DFT results

α-cristobalite SiO2(101) with 4.9 single silanols per nm², reaction O-Zr(NMe2)(OH)2* + H2O → O-Zr(OH)3* + HNMe2 (co-reactant's ligand exchange; following O-H* + Zr(NMe2)4 → O-Zr(NMe2)3* + HNMe2 and then O-Zr(NMe2)3* + H2O → O-Zr(NMe2)2(OH)* + HNMe2 and then O-Zr(NMe2)2(OH)* + H2O → O-Zr(NMe2)(OH)2* + HNMe2; the grafted Zr is bonded to one O and one OH of the surface), 1.63 nm² cell
functional: transition-state theory on rev-vdW-DF2//r2SCAN+rVV10
remark: r2SCAN+rVV10 missed its lab check on barriers
log10(kf/s⁻¹) at 100 °C starting from the adsorbed pre-reaction complex: 9.7
log10(kf/s⁻¹) at 200 °C starting from the adsorbed pre-reaction complex: 10.5
log10(kf/s⁻¹) at 300 °C starting from the adsorbed pre-reaction complex: 11.0
log10(kf/s⁻¹) at 400 °C starting from the adsorbed pre-reaction complex: 11.4